Task: estimate the an optimally tuned hybrid (PBE-based) result for CaHO4V (P1).
Answer: theoretical E_g^dir − E_g (optimally tuned hybrid) 0.09 eV, optimally tuned short-range exact-exchange fraction 23.0 % and ⟨r²⟩ − ⟨r⟩² of the Wannier function used for tuning 1.22 Å²

Q: What does an optimally tuned hybrid (PBE-based, with a spin-orbit correction) give for rhombohedral bismuth triiodide?
A: The theoretical E_g^dir − E_g (optimally tuned hybrid) is 0.09 eV.

Task: estimate the an optimally tuned hybrid (PBE-based, with a spin-orbit correction) result for ILi3O (Pm-3m).
Answer: theoretical E_g^dir − E_g (optimally tuned hybrid) 0.00 eV

Task: estimate the an optimally tuned hybrid (PBE-based, with a spin-orbit correction) result for KO5TeV (Pna2_1).
Answer: theoretical E_g^dir − E_g (optimally tuned hybrid) 0.05 eV

Q: What does an optimally tuned hybrid (PBE-based, with a spin-orbit correction) give for lead(II) iodide (P-3m1)?
A: The theoretical E_g^dir − E_g (optimally tuned hybrid) is 0.00 eV.

Task: estimate the an optimally tuned hybrid (PBE-based, with a spin-orbit correction) result for BiCdO2I (Amm2).
Answer: theoretical E_g^dir − E_g (optimally tuned hybrid) 0.16 eV

Task: estimate the an optimally tuned hybrid (PBE-based, with a spin-orbit correction) result for BaCuTe3Y (Cmcm).
Answer: theoretical E_g^dir − E_g (optimally tuned hybrid) 0.41 eV

Q: What does an optimally tuned hybrid (PBE-based) give for CaH3Li (Pm-3m)?
A: The theoretical E_g^dir − E_g (optimally tuned hybrid) is 1.47 eV, the optimally tuned short-range exact-exchange fraction is 34.5 % and the ⟨r²⟩ − ⟨r⟩² of the Wannier function used for tuning is 1.59 Å².

Q: What does an optimally tuned hybrid (PBE-based, with a spin-orbit correction) give for Cl6Pb2Pd (C2/m)?
A: The theoretical E_g^dir − E_g (optimally tuned hybrid) is 0.06 eV.

Task: estimate the an optimally tuned hybrid (PBE-based, with a spin-orbit correction) result for Cl2O2Sr2Zn (I4/mmm).
Answer: theoretical E_g^dir − E_g (optimally tuned hybrid) 1.74 eV

Task: estimate the an optimally tuned hybrid (PBE-based, with a spin-orbit correction) result for Br2Na2OTl2 (I4/mmm).
Answer: theoretical E_g^dir − E_g (optimally tuned hybrid) 0.05 eV

Task: estimate the an optimally tuned hybrid (PBE-based, with a spin-orbit correction) result for Cs3F7Hg2 (I4/mmm).
Answer: theoretical E_g^dir − E_g (optimally tuned hybrid) 1.66 eV

Task: estimate the an optimally tuned hybrid (PBE-based, with a spin-orbit correction) result for AlO2Tl (R32).
Answer: theoretical E_g^dir − E_g (optimally tuned hybrid) 0.34 eV

Task: estimate the an optimally tuned hybrid (PBE-based, with a spin-orbit correction) result for TaBO4 (I41/amd).
Answer: theoretical E_g^dir − E_g (optimally tuned hybrid) 0.05 eV

Q: What does an optimally tuned hybrid (PBE-based) give for triclinic magnesium pyrovanadate?
A: The theoretical E_g^dir − E_g (optimally tuned hybrid) is 0.02 eV, the optimally tuned short-range exact-exchange fraction is 22.8 % and the ⟨r²⟩ − ⟨r⟩² of the Wannier function used for tuning is 1.00 Å².

Q: What does an optimally tuned hybrid (PBE-based, with a spin-orbit correction) give for layered perovskite strontium orthotitanate?
A: The theoretical E_g^dir − E_g (optimally tuned hybrid) is 0.16 eV.

Q: What does an optimally tuned hybrid (PBE-based, with a spin-orbit correction) give for cadmium metaphosphate (C2/c)?
A: The theoretical E_g^dir − E_g (optimally tuned hybrid) is 0.00 eV.

Q: What does an optimally tuned hybrid (PBE-based, with a spin-orbit correction) give for BiO8P2Y (I-4m2)?
A: The theoretical E_g^dir − E_g (optimally tuned hybrid) is 0.08 eV.

Task: estimate the an optimally tuned hybrid (PBE-based, with a spin-orbit correction) result for Br6Na3Sc (R-3).
Answer: theoretical E_g^dir − E_g (optimally tuned hybrid) 0.02 eV

Task: estimate the an optimally tuned hybrid (PBE-based, with a spin-orbit correction) result for Ba3Cu2H8 (R-3m).
Answer: theoretical E_g^dir − E_g (optimally tuned hybrid) 0.41 eV

Q: What does an optimally tuned hybrid (PBE-based, with a spin-orbit correction) give for Cl2Li4Te (Fddd)?
A: The theoretical E_g^dir − E_g (optimally tuned hybrid) is 0.00 eV.

Task: estimate the an optimally tuned hybrid (PBE-based, with a spin-orbit correction) result for sulvanite copper niobium selenide.
Answer: theoretical E_g^dir − E_g (optimally tuned hybrid) 0.55 eV